Computed values

compound	space group	system	theory	result
hexagonal ZnPtMg4Ge2	#187	-	PET-OMat-S (machine-learned potential)	wavenumber of the lowest-lying optical phonon at the Brillouin zone centre (negative if imaginary) 39.37 cm⁻¹
WMoRh2	Pmmm	-	GGA-PBEsol	wavenumber of the lowest-lying optical phonon at the Brillouin zone centre (negative if imaginary) 112.1 cm⁻¹; total EPC strength λ 0.341; electronic MFP λe (T = 300 K) 12.72 nm
tetragonal WO3	#129	shear strain of +3% between the [001] and [110] directions	GGA-PBEsol	wavenumber of the lowest-lying optical phonon at the Brillouin zone centre (negative if imaginary) -170.7 cm⁻¹
trigonal AlInSrGe2	#156	-	GGA-PBEsol	wavenumber of the lowest-lying optical phonon at the Brillouin zone centre (negative if imaginary) 61.95 cm⁻¹